Computed values

Formula; Symmetry; System; Method; Long-time local moment from DMFT [μ_B]; max. local √⟨m_z²⟩ (DMFT) [μ_B]
monoclinic KCuPO4·H2O; P2_1/c; double counting: following, bands: pbesol, kelvin: 600; PBEsol+DMFT at 600 K, paramagnetic; 0.87; 0.94